First-principles data

| crystal | space group | case | functional | remark | result |
|---|---|---|---|---|---|
| ordered Ge0.5Si0.5O2 | P2 | - | PBE | doubtful | hole conductivity effective mass (directional harmonic mean) 5.601 m0 |
| ordered Sn0.5Ge0.5Se0.5Te0.5 | Pm | +1.8% [100]/[010] shear strain | rev-vdW-DF2 | - | hole conductivity effective mass (directional harmonic mean) 0.356 m0; strain energy per atom 1.030 meV/atom; stress in shear 0.663 GPa |
| Ba2SiN2Cl2 | C2/m | - | r²SCAN+rVV10 | doubtful | hole conductivity effective mass (directional harmonic mean) 2.258 m0 |
| ordered TiSn0.5Si0.5O4 | Pmmm | at 4 GPa | vdW-DF-C09 | - | hole conductivity effective mass (directional harmonic mean) 1.818 m0 |
| TaSbO5 | I4mm | - | LAK | doubtful | hole conductivity effective mass (directional harmonic mean) 1.498 m0 |
| LiNbO3 (LN) | C2/m | +0.8% axial strain in the [010] direction | PBEsol | - | hole conductivity effective mass (directional harmonic mean) 1.485 m0; strain energy per atom 0.321 meV/atom; axial stress under uniaxial loading (tensile positive) 1.230 GPa |
| Cd2ZnSeTe2 | P3m1 | - | PBE | - | hole conductivity effective mass (directional harmonic mean) 0.170 m0; G_Hill 14.46 GPa; polycrystalline Young's modulus (Hill) 38.86 GPa; elastic constant C11 64.90 GPa; elastic constant C12 30.77 GPa |
| ordered Hf0.5Zr0.5O2 | P-4m2 | - | r2SCAN | doubtful | hole conductivity effective mass (directional harmonic mean) 1.624 m0 |